Computed values

With GGA-PBE, we obtain for cubic double perovskite Cs2NaBiI6 (-0.75% equibiaxial strain in (111)) an energy relative to the unstrained cell of 0.307 meV/atom and a mean in-plane stress, positive in tension of -0.123 GPa.
Calculations on monoclinic selenium disulphide (space group C2, monoclinic) (+2% equibiaxial strain in (010)) with PET-MAD-S 1.6+D3(BJ) (machine-learned potential) (remark: doubtful: it relaxed to a cell whose proportions differ from the given one's by over 8%) yield an energy relative to the unstrained cell of 4.075 meV/atom and a mean in-plane stress, positive in tension of 1.106 GPa.
Calculations on rhombohedral ScInN2 (space group R-3m, rhombohedral) (+1% equibiaxial strain in (0001)) with r²SCAN yield an energy relative to the unstrained cell of 3.378 meV/atom and a mean in-plane stress, positive in tension of 4.431 GPa.
Calculations on Ga2Al3P3As2 (space group Cm) (-4.5% biaxial strain in the (100) plane) with LDA yield an energy relative to the unstrained cell of 47.52 meV/atom and a mean in-plane stress, positive in tension of -8.409 GPa.
With GGA-PBE, we obtain for orthorhombic ZnBi2O6 (space group Pmn21, orthorhombic) (+2.4% uniaxial deformation along [010], cell otherwise fixed) an energy relative to the unstrained cell of 1.843 meV/atom and a uniaxial stress, positive in tension of 1.879 GPa.
Calculations on hexagonal Ni2AsBi (space group P-6m2, hexagonal) (+1.5% equibiaxial strain in (0001)) with PET-MAD-S 1.6 (machine-learned potential) yield an energy relative to the unstrained cell of 3.424 meV/atom and a mean in-plane stress, positive in tension of 2.239 GPa.
Calculations on a two-dimensional crystal of SnPtSe4 (+3% in-plane biaxial strain) with GGA-PBE yield an energy relative to the unstrained cell of 18.07 meV/atom and a mean in-plane stress, positive in tension of 2.192 N/m.
With rigid-ion Morse (force field), we obtain for monoclinic SnGe2SiO8 (space group Pm, monoclinic) (uniaxial strain ε = -3% along [010]) an energy relative to the unstrained cell of 10.77 meV/atom and a uniaxial stress, positive in tension of -12.07 GPa.
With PET-OMat-S (machine-learned potential), we obtain for monoclinic InGa4AlSb6 (space group Cm, monoclinic) (under biaxial strain of +3% in the (001) plane, other dimensions fixed) an energy relative to the unstrained cell of 16.51 meV/atom and a mean in-plane stress, positive in tension of 2.618 GPa.
Calculations on SnSi3 (space group Fmm2) (+1.5% biaxial strain in the (010) plane, other dimensions held) with GGA-PBE yield an energy relative to the unstrained cell of 5.445 meV/atom and a mean in-plane stress, positive in tension of 2.226 GPa.
With GGA-PBE, we obtain for anatase-type zirconium(IV) oxide (-1.5% equibiaxial strain in (001)) an energy relative to the unstrained cell of 5.012 meV/atom and a mean in-plane stress, positive in tension of -3.666 GPa.
Calculations on orthorhombic Ag6Cu6Sn3Sb (space group Pmm2, orthorhombic) (under biaxial strain of -4.5% in the (001) plane, other dimensions fixed) with MACE-MPA-0 (machine-learned potential) yield an energy relative to the unstrained cell of 47.44 meV/atom and a mean in-plane stress, positive in tension of -11.44 GPa.
With PET-OMat-S+D3(BJ) (machine-learned potential), we obtain for trigonal YGdO3 (space group P3m1, trigonal) (uniaxial strain ε = -1% along [1-100]) an energy relative to the unstrained cell of 0.336 meV/atom and a uniaxial stress, positive in tension of -0.817 GPa.
With PET-OMat-S (machine-learned potential), we obtain for tetragonal Ga7As6Sb (space group I-4m2, tetragonal) (-0.8% equibiaxial strain in (001)) an energy relative to the unstrained cell of 0.958 meV/atom and a mean in-plane stress, positive in tension of -0.785 GPa.
Calculations on RbLaZr2O6 (space group Amm2) (+1.6% biaxial strain in the (001) plane) with GGA-PBE yield an energy relative to the unstrained cell of 6.433 meV/atom and a mean in-plane stress, positive in tension of 4.496 GPa.
Calculations on tetragonal Ti2GaAl (space group P4/mmm, tetragonal) (uniaxial strain ε = +4.5% along [110]) with MACE-MPA-0 (machine-learned potential) yield an energy relative to the unstrained cell of 11.45 meV/atom and a uniaxial stress, positive in tension of 5.189 GPa.